First-principles data

* low-density amorphous InGaZnO<sub>4</sub> (4.75 g/cm³), O atom (neighbours Ga at 1.82 Å (which has 4 O), In at 2.09 Å (4 O), In at 2.13 Å (3 O); 3.35 Å from the defect) at an O vacancy holding one H (charge -1; as H on metal; the missing O was bonded to 1 In, 1 Ga and 1 Zn; nearest metals In at 2.0 Å, Zn at 2.0 Å, Ga at 2.0 Å, Ga at 3.0 Å and Zn at 3.7 Å): r2SCAN (remark: such values missed their lab check; a learned potential made the glass; it may ionize in a larger cell; metals trap two of the electrons, and in HSE06 such forms are almost never as stable as charge +1) NQCC C_Q for ¹⁷O 4.11 MHz, asymmetry parameter η of the electric field gradient tensor 0.40